Computed values

[MS2] half-Heusler TiNiSb: site-resolved spin magnetic moment of Ti = 0.00 μ_B